1. Ir1 Si1 Sr1 (P213), germanium substitutional on silicon, site fraction 1/8: HISS density of states N(E) averaged over approximately EF ± 0.4 eV 0.478 states/eV per atom
2. Mg2RhAu (Fm-3m): HISS density of states N(E) averaged over approximately EF ± 0.4 eV 0.311 states/eV per atom
3. Ir1 Y1 Zn1 (P31m), copper substitutional on zinc, site fraction 1/9: DFT (PBEsol) density of states N(E) averaged over approximately EF ± 0.4 eV 0.448 states/eV per atom
4. Au5Ag3In6Sn2 (Pmm2), neutral Sn vacancy (next to 1 Ag and 6 Au), 32-atom cell: r²SCAN+SOC (remark: doubtful) density of states N(E) averaged over approximately EF ± 0.4 eV 0.343 states/eV per atom
5. Ge2 Ir1 Ti6 (P-62m), neutral vacancy on the titanium sublattice (13-fold site), 27-atom supercell: HSE06 hybrid DFT density of states N(E) averaged over approximately EF ± 0.4 eV 0.737 states/eV per atom
6. Cr1 P1 Pd5 (P4/mmm), neutral antisite phosphorus on the chromium sublattice, 28-atom supercell: PBEsol+SOC density of states N(E) averaged over approximately EF ± 0.4 eV 0.615 states/eV per atom, total spin moment ms of the cell 11.18 μB, maximum local spin moment 3.300 μB, maximum absolute local orbital moment 0.023 μB
7. YScZn6 (P4/mmm), Ga substituting for Zn (next to 8 Zn), 1 in 24: HSE06 hybrid DFT density of states N(E) averaged over approximately EF ± 0.4 eV 0.275 states/eV per atom
8. Lu3Ni2PdPb3 (P-62m): DFT-LDA density of states N(E) averaged over approximately EF ± 0.4 eV 0.464 states/eV per atom
9. Sc5Hf3N8 (R-3m), C substituting for N (next to 2 Hf and 4 Sc), 1 in 16: DFT (PBEsol) density of states N(E) averaged over approximately EF ± 0.4 eV 0.177 states/eV per atom
10. C15 Nb13 Sc2 Ta15 (Cm), dopants far apart: HISS density of states N(E) averaged over approximately EF ± 0.4 eV 0.251 states/eV per atom
11. FePt3 (P63/mmc), neutral H interstitial, 24-atom cell: HSE06 hybrid DFT density of states N(E) averaged over approximately EF ± 0.4 eV 0.345 states/eV per atom, spin polarization ratio near the Fermi energy -33.56 %, total spin moment ms of the cell 31.38 μB, maximum local spin moment 3.837 μB
12. Ba2 In2 Zn3 (C2/m), gallium substitutional on zinc (4-fold site), site fraction 1/12: HSE06 hybrid DFT density of states N(E) averaged over approximately EF ± 0.4 eV 0.566 states/eV per atom
13. Ni2 Pt1 (I41/amd): HSE06 hybrid DFT density of states N(E) averaged over approximately EF ± 0.4 eV 0.367 states/eV per atom, spin polarization ratio near the Fermi energy -54.64 %, maximum local spin moment 1.132 μB
14. Al1 Hf2 Ni9 (P4/mmm), neutral vacancy on the aluminum sublattice, 48-atom supercell: DFT (PBEsol) density of states N(E) averaged over approximately EF ± 0.4 eV 0.807 states/eV per atom, spin polarization ratio near the Fermi energy -17.68 %, total spin moment ms of the cell 3.48 μB, maximum local spin moment 0.308 μB
15. Ru1 Ti2 (Cmcm), neutral antisite titanium on the ruthenium sublattice, 36-atom supercell: HSE06 hybrid DFT density of states N(E) averaged over approximately EF ± 0.4 eV 0.563 states/eV per atom
16. Au4In5Sn3 (Fmm2): r2SCAN meta-GGA density of states N(E) averaged over approximately EF ± 0.4 eV 0.326 states/eV per atom
17. YB4 (P4/mbm), V substituting for Y, 1 in 8: DFT (PBEsol) density of states N(E) averaged over approximately EF ± 0.4 eV 0.171 states/eV per atom, spin polarization ratio near the Fermi energy 22.66 %
18. Co1 Li9 Mg2 O3 (P-3m1): r2SCAN meta-GGA (remark: doubtful: the run may have ended in a false, metastable or unconverged electronic or spin state) density of states N(E) averaged over approximately EF ± 0.4 eV 0.357 states/eV per atom, spin polarization ratio near the Fermi energy -51.97 %, mixing energy relative to Li3MgO and Li3CoO in the Pm-3m structure -6.678 meV atom⁻¹
19. Ba2 Mn1 Pt3 Sn4 (P-4m2), neutral vacancy on the tin sublattice (site 2 of 3), 30-atom supercell: DFT (PBEsol) density of states N(E) averaged over approximately EF ± 0.4 eV 0.612 states/eV per atom, spin polarization ratio near the Fermi energy -1.01 %, total spin moment ms of the cell 10.35 μB, maximum local spin moment 3.659 μB
20. Ca2Ag7Al3 (P2/m): DFT-LDA density of states N(E) averaged over approximately EF ± 0.4 eV 0.407 states/eV per atom
21. C8 Nb3 Ti5 (R3m), scandium substitutional on titanium (site 4 of 5), 20% Sc-doped: HSE12s density of states N(E) averaged over approximately EF ± 0.4 eV 0.190 states/eV per atom
22. Mg1 Sc2 Sn1 (P4/mmm), neutral antisite magnesium on the tin sublattice, 32-atom supercell: DFT (PBEsol) density of states N(E) averaged over approximately EF ± 0.4 eV 0.960 states/eV per atom
23. Mo1 Si2 (Pnma): HSE06 hybrid DFT density of states N(E) averaged over approximately EF ± 0.4 eV 0.054 states/eV per atom
24. Ir1 Pt20 Rh15 (Cm): r²SCAN+SOC density of states N(E) averaged over approximately EF ± 0.4 eV 1.454 states/eV per atom
25. Sc4PtAu3 (Pmmm), neutral Au-on-Sc antisite (next to 4 Au, 4 Pt and 6 Sc), 32-atom cell: DFT (PBEsol) density of states N(E) averaged over approximately EF ± 0.4 eV 0.648 states/eV per atom
26. La1 Rh2 Zn3 (P6/mmm), platinum substitutional on rhodium, site fraction 1/12: HSE06 hybrid DFT density of states N(E) averaged over approximately EF ± 0.4 eV 0.386 states/eV per atom
27. Al1 Cu3 Pt1 (R3m): DFT (PBEsol) density of states N(E) averaged over approximately EF ± 0.4 eV 0.393 states/eV per atom
28. BaCu4As2 (R-3m), Si substituting for As, 1 in 8: HSE06 hybrid DFT density of states N(E) averaged over approximately EF ± 0.4 eV 0.165 states/eV per atom
29. Co4 Mo1 Pt1 (F-43m), neutral vacancy on the platinum sublattice, 24-atom supercell: r²SCAN-L (remark: doubtful) density of states N(E) averaged over approximately EF ± 0.4 eV 1.275 states/eV per atom, spin polarization ratio near the Fermi energy -45.48 %, total spin moment ms of the cell 20.89 μB, maximum local spin moment 1.567 μB
30. Al8 Mo1 W2 (C2/m), cadmium substitutional on aluminum (next to 7 Al and 5 W), site fraction 1/24: r2SCAN meta-GGA density of states N(E) averaged over approximately EF ± 0.4 eV 0.225 states/eV per atom
31. Ta2Co (I4/mcm), Zr substituting for Ta, 1 in 16: r²SCAN+SOC density of states N(E) averaged over approximately EF ± 0.4 eV 0.878 states/eV per atom
32. Sc3 Se1 (Cmcm): DFT-LDA density of states N(E) averaged over approximately EF ± 0.4 eV 1.116 states/eV per atom